First-principles data

orthorhombic Au₂NaRb₂ (Immm) by r²SCAN => formation energy -0.25 eV/atom
Hf5Sn2 (P-3m1) by r²SCAN => density 12.46 g/cm³, energy above competing phases 76 meV/atom, cohesive energy 5.73 eV/atom, states at Fermi level 0.60 per eV per atom
tetragonal Fe₂YSi₂ (I4/mmm) by r²SCAN => magnetic moment 1.00 μB/atom
kagome-staircase nickel orthovanadate by r²SCAN => elongation of the equilibrium shape 1.07, flatness of the equilibrium shape 1.03, share of the equilibrium shape on its main form of face 35 %, mean surface energy of the equilibrium shape 1.087 J/m², formation energy of a 5 nm particle -1.880 eV per atom, sphericity of the equilibrium shape 0.95
ZnTi₃C₂ MAX phase by r²SCAN => volume 12.6 Å³/atom
cubic IrSc₃₂Sb₃₁ (Im3̄m) by r²SCAN => volume 23.5 Å³/atom
orthorhombic Mn₂BaO₄ (130) (Pbcm) by r²SCAN+rVV10 => surface energy 0.83 J/m2
Mg8Ge7CAs12P4 (P1) by r²SCANh => calculated band gap 1.75 eV